Task: estimate the revPBE result for the (110) surface of anatase-type ZrO2 (4.2 Å thick film) (remark: doubtful: it includes the strain energy of another functional's geometry).
Answer: surface energy 1.63 J/m²
In the lab, ZrO2 (monoclinic, P21/c) shows a mean surface energy of 1.9 J/m² (surface enthalpy, derived from calorimetric data).

Task: estimate the HSE06@PBE result for the (100) surface of orthorhombic ordered Ge0.5Si0.5O2 in Pmn21 (8.4 Å thick film).
Answer: EA 5.30 eV

Q: What does DFT (PBEsol) give for orthorhombic Sn6VNb5Y in Cmm2 (remark: doubtful: it includes the strain energy of another functional's geometry)?
A: The enthalpy of mixing ΔH_mix from the P6/mmm end members YNb6Sn6 and YV6Sn6 is 8.980 meV per atom.

Q: What does DFT (PBEsol) give for the neutral S_{Cu} defect in rhombohedral CrCuS2 in R3m (28-atom host supercell, chemical potentials taken from the elemental phases)?
A: The formation energy E_f is 1.56 eV.

Task: estimate the PBE+D3(BJ) result for a 2D sheet of hexagonal GaS (2-layer slab).
Answer: EA 3.84 eV

Task: estimate the MACE-MPA-0 (machine-learned potential) result for the (100) surface of tetragonal FeCrAs in P4/nmm (3.6 Å thick film).
Answer: surface energy 1.23 J/m²

Q: What does DFT (PBEsol) give for monoclinic ordered Ta0.25Nb0.75P in C2?
A: The volume per atom is 15.5 Å^3/atom.

Q: What does DFT (PBE) give for a 2D sheet of orthorhombic Ge2NI in Pmn21 (2-layer slab)?
A: The calculated VBM–CBM gap is 0.81 eV.

Task: estimate the DFT (PBEsol) result for the neutral Li_{Ag} defect in tetragonal AgLiO in P-42m (24-atom host supercell, chemical potentials taken from the elemental phases) (remark: doubtful: it includes the strain energy of another functional's geometry).
Answer: formation energy E_f -2.21 eV

Q: What does rSCAN give for the (0001) surface of hexagonal CrSi2 (10.5 Å thick film) (remark: doubtful: it includes the strain energy of another functional's geometry)?
A: The surface energy is 1.95 J/m².

Q: What does HSE03 give for a (111) film of Li2Te (about 11 Å thick)?
A: The EA is 1.61 eV.

Task: estimate the DFT (PBE) result for the (10-10) surface of rhombohedral ordered LiMg0.5Zn0.5Ag2 in R-3m (5.3 Å thick film).
Answer: electron work function 3.77 eV